Simulation summary

1. YbCu₃Fe₄O₁₂ (Im-3): r2SCAN+U Yb 5d partial density of states at the Fermi level per eV per Yb atom 0.006, Yb 4f partial density of states at the Fermi level per eV per Yb atom 2.40, Cu 3d partial density of states at the Fermi level per eV per Cu atom 0.034, Fe 3d partial density of states at the Fermi level per eV per Fe atom 0.11, O 2p partial density of states at the Fermi level per eV per O atom 0.16
2. NpAs₂ (P4/nmm): r2SCAN meta-GGA real part of the relative permittivity at 633 nm 2.6, imaginary part of the dielectric function at 633 nm 17
3. CuNi₃O₆ (Cmmm): r2SCAN+U ρ 5.88 g/cm^3
4. Ta₂Ru₅GaB₂ (P4/mbm): r2SCAN meta-GGA DOS at the Fermi level 0.35 per eV per atom
5. BaAg₄Sb₃ (P4/mmm): r2SCAN+rVV10 E_form -0.31 eV/atom
6. Rb₂B₂S₅ (Pnma): r2SCAN+rVV10 mean net atomic charge of Rb from Bader analysis 0.84 e, mean net atomic charge of B from Bader analysis 1.77 e, mean net atomic charge of S from Bader analysis -1.04 e
7. ScHfGa₃ (Cmcm): r2SCAN meta-GGA plasma energy 4.37 eV, root-mean-square Fermi velocity 5.67 ×10⁵ m/s, ρ0λ product 15.2 ×10⁻¹⁶ Ω m², lowest plasma frequency ωp 3.00 eV, largest principal plasma frequency 6.06 eV, ρ × λ (best axis) 8.46 ×10⁻¹⁶ Ω m²
8. Sm₂Mo₂O₇ (I4₁/a): r2SCAN+U TC (4f magnetic moments excluded) 154 K, MFA critical temperature neglecting the 4f magnetic moments 234 K, Curie–Weiss temperature excluding 4f moments 234 K, total magnon bandwidth W_mag 87 meV, spin wave stiffness parameter Dsw 137 meV Å², exchange stiffness 1.6 pJ/m
9. NbVAs2 (Pnma): r2SCAN meta-GGA Nb 4d partial density of states at the Fermi level per eV per Nb atom 0.18, V 3d partial density of states at the Fermi level per eV per V atom 0.22, As 4s partial density of states at the Fermi level per eV per As atom 0.002, As 4p partial density of states at the Fermi level per eV per As atom 0.032
10. Ag3CuS2 (I41/a): HSE06 hybrid DFT theoretical smallest valence-to-conduction band separation at the same k-point 1.96 eV, theoretical band-gap energy (incl. SOC) 1.94 eV [lab value: Ag3CuS2 (tetragonal, I41/amd): band gap 1.05 eV (298 K, direct, approximate value)]
11. MoO2 (R3m): r2SCAN+U+rVV10 electron mass m* in the basal (ab) plane 0.39 mₑ
12. CoFeSb₄O₁₂ (Cmmm): r2SCAN+U magnetic moment 0.00 μ_B/atom
13. CaZn₂Sb₂ (P-3m1): r2SCAN+rVV10 EFG Vzz (Ca) 0.171 ×10²¹ V/m², ηQ(Ca) 0.00, magnitude of e²qQ/h at the Ca site 0.168 MHz, highest Ca NQR frequency 0.036 MHz, EFG Vzz (Zn) 0.98 ×10²¹ V/m², ηQ(Zn) 0.00
14. Y₃BiSb₂ (P-3m1): HSE06 hybrid DFT theoretical VBM–CBM gap 0.00 eV
15. Mg14AlSi (Amm2): r2SCAN meta-GGA 400–700 nm absorption cross section per volume of a sphere in water in the small-particle limit 5.6 μm²/μm³, 700–1350 nm absorption cross section per volume of a sphere in water in the small-particle limit 1.3 μm²/μm³
16. Ge₃VCl₉ (Cc): r2SCAN+U+rVV10 Bader volume averaged over Ge sites 20.4 Å³, Bader volume averaged over V sites 9.4 Å³, Bader volume averaged over Cl sites 29.6 Å³
17. TiTaMn₂ (P4/mmm): r2SCAN meta-GGA N(EF) with SOC 0.53 per eV per atom, SOC-corrected cohesive energy 4.78 eV/atom
18. RbCoNbSe₃ (P2₁/m): r2SCAN meta-GGA Bader volume averaged over Rb sites 27.5 Å³, Bader volume averaged over Co sites 12.8 Å³, Bader volume averaged over Nb sites 13.7 Å³, Bader volume averaged over Se sites 30.5 Å³
19. Nb₂Cu₃Zn (P6₃/mmc): r2SCAN meta-GGA magnetic moment 0.38 μ_B/atom
20. LaRu2P2 (I4/mmm): r2SCAN meta-GGA per-atom electron population of the occupied La(5d) states 2.1, band center ε_5d − EF of occupied La states -2.96 eV, per-atom electron population of the occupied La(4f) states 0.2, band center ε_4f − EF of occupied La states -1.91 eV, per-atom electron population of the occupied Ru(4d) states 7.4, band center ε_4d − EF of occupied Ru states -3.17 eV
21. Nb₃Ni (Cmmm): r2SCAN meta-GGA C44 63.1 GPa, C55 72.7 GPa, C66 54.3 GPa
22. AgZn₆Ga₁₂ (R-3): r2SCAN meta-GGA imaginary part of the interband dielectric function at 0.5 eV 180, imaginary part of the interband dielectric function at 0.75 eV 135, imaginary part of the interband dielectric function at 1 eV 96, imaginary part of the interband dielectric function at 1.25 eV 74, imaginary part of the interband dielectric function at 1.5 eV 55, imaginary part of the interband dielectric function at 2 eV 30
23. OF₂ (Pnma): r2SCAN+rVV10 E_form -0.03 eV/atom
24. CaMn₂(P₂O₇)₂ (P1): HSE06 hybrid DFT theoretical VBM–CBM gap 3.05 eV
25. Li₃AgBr₄ (Pmn2₁): r2SCAN+rVV10 shifted to the HSE06 gap direct optical absorption onset E_onset at 1 μm⁻¹ 4.77 eV, theoretical absorption edge offset above Eg 0.08 eV, direct optical absorption onset E_onset at 10 μm⁻¹ 5.70 eV, direct contribution to the absorption coefficient at 589 nm 0.00 per μm, ideal solar cell efficiency η (thickness L = 0.5 μm, direct absorption) 0.0 %
26. TlCaMnBr₅ (C2/c): r2SCAN+U+rVV10 absolute local spin moment on Mn including SOC 4.43 Bohr magnetons
27. LaY₂Rh₂ (Cmcm): r2SCAN meta-GGA mean interband ε″ (800–2500 nm) 29
28. MgTi₂Ir₂ (P4/mbm): r2SCAN meta-GGA bare Drude plasma energy 4.18 eV, minimum unscreened ħω_p over polarizations 3.72 eV, lowest plasmon energy 12.57 eV, αs (opaque sample) 47 %, luminous transmittance T_lum for a 10 nm thin film 19 %, hyperbolic window width 0.00 eV
29. Yb₂Be₂NiSi₂O₁₀ (P2₁/c): r2SCAN+U shifted to the HSE06 gap n∞ 1.78, optical dielectric constant 3.18, 589 nm refractive index 1.81, birefringence Δn at long wavelengths 0.060, Δn at 589 nm 0.077, Abbe value 29
30. Th₂CuSi₃ (P-6m2): r2SCAN meta-GGA bare Drude plasma energy 4.37 eV, minimum unscreened ħω_p over polarizations 2.65 eV, lowest plasmon energy 15.46 eV, αs (opaque sample) 40 %, luminous transmittance T_lum for a 10 nm thin film 20 %, hyperbolic window width 0.00 eV
31. BaSm₂Ti₃O₁₀ (Cmcm): r2SCAN meta-GGA hole eff. mass (a direction) 0.67 mₑ, hole effective mass along the c axis 3.6 mₑ
32. CaNiPd2Ga4 (R-3m): r2SCAN meta-GGA plasma energy 5.49 eV, root-mean-square Fermi velocity 7.69 ×10⁵ m/s, ρ0λ product 13.3 ×10⁻¹⁶ Ω m², lowest plasma frequency ωp 3.04 eV, largest principal plasma frequency 6.37 eV, ρ × λ (best axis) 10.1 ×10⁻¹⁶ Ω m²